DFT results

## ordered PbHf0.5Zr0.5O3 [P1, no. 1]
SevenNet-0 (machine-learned potential) results
θD from elastic constants: 333.5 K

## Cd2SnSiBi4 [I-42m]
DFT-PBEsol results
mean density of states in a window of roughly ±0.2 eV centred on EF: 0.270 states/eV per atom
isotropic shear modulus μ (Hill approximation): 9.43 GPa
VRH Young's modulus: 26.20 GPa
second-order elastic constant C11: 49.48 GPa
second-order elastic constant C12: 34.77 GPa
second-order elastic constant C13: 34.11 GPa

## Al4Ag3Zn5 [Cm, no. 8]
DFT-PBEsol results
volume: 15.4 Å³/atom

## LaCoH6 [R-3m], -1% biaxial strain in the (0001) plane
PET-OMat-S (machine-learned potential) results
elastic strain energy: 0.873 meV per atom
mean biaxial stress (tension positive): -1.661 GPa